Computed values

compound & system & method & remark & initial-state O 1s core-level shift (CLS) from the mean O binding energy in the defect-free film [eV] & O 1s BE shift (initial state only, same atom, defective minus pristine) [eV] \\
\hline
amorphous Ga$_2$O$_3$ (a-Ga$_2$O$_3$) & O atom (bonded to 3 Ga; 3.63 Å from the defect) at interstitial H (charge -1; as a hydroxyl; nearest metals Ga at 2.4 Å, Ga at 2.4 Å, Ga at 2.5 Å, Ga at 2.8 Å and Ga at 3.2 Å) & r²SCAN & not checked against measurements; a learned potential made the glass; metals trap two of the electrons, and in HSE06 such forms are almost never as stable as charge +1; includes a lasting rearrangement of the glass; without the cell's charged background, about 0.2 eV higher per unit of positive charge; with the core hole its sign may differ & -0.02 & 0.20 \\
reduced-density amorphous InGaZnO$_4$ (ρ = 4.75 g cm⁻³) & O atom (bonded to 2 Ga and 1 Zn; 2.81 Å from the defect) at an O vacancy holding one H (charge -1; as H on metal; the missing O was bonded to 1 Ga and 2 Zn; nearest metals Ga at 1.8 Å, Zn at 2.3 Å, Zn at 2.7 Å, In at 3.1 Å and Ga at 3.8 Å) & r²SCAN & not checked against measurements; a learned potential made the glass; metals trap two of the electrons, and in HSE06 such forms are almost never as stable as charge +1; without the cell's charged background, about 0.2 eV higher per unit of positive charge; with the core hole its sign may differ & 0.71 & -0.53 \\